{"compound": "WReS2Te2", "space_group": "P-3m1, No. 164", "method": "DFT-LDA", "remark": "doubtful: it includes the strain energy of another functional's geometry", "formation energy [eV/atom]": -0.36}
{"compound": "MgNi2Cl6", "space_group": "C2/m", "method": "rVV10", "formation energy [eV/atom]": -1.26}
{"compound": "Ga5Al3Bi8", "space_group": "R3m, No. 160", "method": "GGA-PBEsol", "formation energy [eV/atom]": 0.08}
{"compound": "YZnIn", "space_group": "P-6m2, No. 187", "method": "GGA-PBEsol", "formation energy [eV/atom]": -0.48}
{"compound": "IrCo3Ni3", "space_group": "R3m, No. 160", "method": "GGA-PBEsol", "formation energy [eV/atom]": 0.07}
{"compound": "Li2SnBr6", "space_group": "P-31m", "method": "HSE06+D3(BJ)", "remark": "doubtful: it includes the strain energy of another functional's geometry", "formation energy [eV/atom]": -1.38}
{"compound": "CsPbCoH6", "space_group": "Cm, No. 8", "method": "DFT-LDA", "remark": "doubtful: it includes the strain energy of another functional's geometry", "formation energy [eV/atom]": -0.25}
{"compound": "NaPbTiBiO6", "space_group": "F-43m, No. 216", "method": "MACE-MPA-0 (machine-learned potential)", "formation energy [eV/atom]": -1.78}